Calculated properties

We ran PBEsol on Gd substituting for La in La3Pd2CuAl3 (space group P31m) (1 in 9) and found that its substitutional energy is -0.16 eV.
We ran r2SCAN on a substitutional Ga impurity at the Si site (GaSi) in orthorhombic HfWSi (space group #62) (1 in every 8 substituted) and found that its substitutional energy is 0.71 eV.
We ran PBEsol on a substitutional Fe impurity at the Ni site (FeNi) (next to 4 Ir and 8 Ni) in tetragonal IrNi₆Cu (space group #123) (1 in every 24 substituted) and found that its substitutional energy is -0.19 eV.
We ran HSE06 on a substitutional Pb impurity at the W site (PbW) in cubic WAl₁₂ (space group #204) (1 in every 4 substituted) (remark: doubtful) and found that its substitutional energy is 3.64 eV.
We ran PBEsol on Cu substituting for Cd (site 1 of 2) in MgCd3Te4 (space group Amm2) (1 in 12) and found that its substitutional energy is 1.31 eV.
When Sr substituting for Ca in CaAgAsO4 (space group I-4) (1 in 4) is calculated with r2SCAN, the substitutional energy is 0.10 eV.
When a substitutional Sb impurity at the Bi site (SbBi) in cubic Pd₃Bi₂S₂ (space group #199) (1 in every 8 substituted) is calculated with PBEsol, the substitutional energy is 0.03 eV.
We ran HSE06 on a substitutional Na impurity at the Ca site (NaCa) in hexagonal Ca₂PdAl₃ (space group #194) (1 in every 12 substituted) and found that its substitutional energy is 0.92 eV.